{"compound": "CoSr2I6", "space_group": "C2/m", "method": "r²SCAN+rVV10", "electron effective mass m* [m₀]": 4.14}
{"compound": "CsCl-type iron monosilicide", "method": "PBEsol+DMFT", "highest long-lived on-site d-electron moment in the paramagnetic (PM) phase [μ_B]": 0.101, "instantaneous d-shell moment (maximum over sites) [μ_B]": 1.553, "QP mass enhancement": 1.303}
{"compound": "MgSbS2Cl", "space_group": "C2/m", "method": "PBEsol", "E_form [eV/atom]": -1.03}
{"compound": "LaFeMnSi2", "space_group": "I-4m2", "method": "LDA", "calculated energy band gap [eV]": 0.00}
{"compound": "YTlSe2", "space_group": "P63/mmc", "method": "MN15-L", "directional harmonic mean hole mass ⟨1/m_h*⟩⁻¹ [m₀]": 0.316}
{"compound": "PbZn3Se2Te2", "space_group": "Cm", "system": "on the lattice of CdZn3Se2Te2", "method": "HSE06", "calculated energy band gap [eV]": 1.40}
{"compound": "Mg2Cd3S4Se", "space_group": "Imm2", "method": "WC", "E_form [eV/atom]": -0.95}
{"compound": "Na2BeGeSe3S", "space_group": "P1", "system": "(001) in-plane biaxial strain of -0.75%", "method": "r2SCAN", "average volume per atom [Å3/atom]": 23.0}
{"compound": "MgHgZn2S4", "space_group": "P3m1", "method": "AM05", "average volume per atom [Å3/atom]": 21.7}
{"compound": "Ca2SeH2", "space_group": "P-3m1", "method": "r2SCAN", "directional harmonic mean hole mass ⟨1/m_h*⟩⁻¹ [m₀]": 0.489}
{"compound": "SnSi5", "space_group": "P3m1", "method": "TASK", "calculated energy band gap [eV]": 0.47}
{"compound": "Sc4HfTiIr6", "space_group": "C2/m", "system": "(100) in-plane biaxial strain of -1%", "method": "PET-OMat-S (machine-learned potential)", "E_strain [meV/atom]": 2.815, "average in-plane stress (tensile positive) [GPa]": -2.698}
{"compound": "AgNi2VS4", "space_group": "P-42m", "system": "uniaxially strained by +1.2% along [110]", "method": "r²SCAN+rVV10", "net magnetic moment μ [Bohr magnetons per atom]": 0.25}
{"compound": "Ga2AlPSb2", "space_group": "P3m1", "method": "r2SCAN", "cell parameter a [angstrom]": 4.192, "cell length c [angstrom]": 10.30, "mass density [g/cc]": 4.670, "average distance from each atom to its closest neighbor [angstrom]": 2.510, "shortest bond length from P to its first coordination sphere [angstrom]": 2.359, "maximum distance from P to its first-shell neighbors [angstrom]": 2.515}
{"compound": "MgZn4SeTe4", "space_group": "Imm2", "system": "-1.2% uniaxial strain along [001]", "method": "PBEsol", "remark": "without LO-TO splitting", "highest Γ-point phonon frequency [1/cm]": 301}
{"compound": "Ti2PtPdGa2", "space_group": "P-6m2", "system": "external pressure of 8 GPa", "method": "r²SCAN-L", "near-Fermi-level density of states (DOS, window half-width ≈ 0.2 eV) [states/eV per atom]": 0.598}
{"compound": "TiTaMoAl", "space_group": "F-43m", "method": "r2SCAN", "remark": "doubtful", "avg. Fermi velocity v_F [10⁵ m/s]": 2.297}
{"compound": "ZrTa2C", "space_group": "Cmmm", "method": "PET-OMat-S (machine-learned potential)", "lowest zone-centre optic mode frequency (negative when imaginary) [1/cm]": 123.1}
{"compound": "ordered Hg0.25Mg0.75Te", "space_group": "Amm2", "system": "uniaxially strained by +1% along [001]", "method": "r2SCAN", "cell parameter a [angstrom]": 4.589, "cell parameter along the b axis [angstrom]": 9.146, "cell length c [angstrom]": 13.06, "mass density [g/cc]": 4.749, "average distance from each atom to its closest neighbor [angstrom]": 2.805, "shortest bond length from Hg to its first coordination sphere [angstrom]": 2.847}
{"compound": "BaV2PdO8", "space_group": "P-3", "method": "PBEsol", "lowest zone-centre optic mode frequency (negative when imaginary) [1/cm]": 70.71, "ε_∞ (isotropic average)": 5.704, "isotropically averaged refractive index n(λ → ∞)": 2.388, "extraordinary minus ordinary refractive index": -0.293}
{"compound": "Mg4IrPtSi2", "space_group": "P-6m2", "method": "PET-OMat-S (machine-learned potential)", "G_H [GPa]": 67.95, "E_Hill [GPa]": 166.2, "single-crystal elastic constant C11 [GPa]": 232.9, "single-crystal elastic constant C12 [GPa]": 93.03, "single-crystal elastic constant C13 [GPa]": 40.33, "single-crystal elastic constant C33 [GPa]": 136.5}
{"compound": "Cu3PtGa4", "space_group": "P4/mmm", "method": "optB88-vdW", "remark": "doubtful: it includes the strain energy of another functional's geometry", "E_form [eV/atom]": -0.02}
{"compound": "IrGe", "space_group": "P63/mmc", "method": "PBEsol", "single-crystal elastic constant C13 [GPa]": 152.9, "single-crystal elastic constant C33 [GPa]": 439.9, "single-crystal elastic constant C44 [GPa]": 121.3, "Poisson's ratio (Hill)": 0.346, "aggregate compressional wave velocity V_P [km/s]": 4.719, "transverse elastic wave velocity in the polycrystal [km/s]": 2.291}
{"compound": "ordered chalcopyrite zinc tin diphosphide", "system": "(100) in-plane biaxial strain of +1.6%", "method": "HSE06", "calculated min. direct gap [eV]": 1.470, "observed": "unstrained ZnSnP2 (I-42d): band gap 1.66 eV (298 K, direct)"}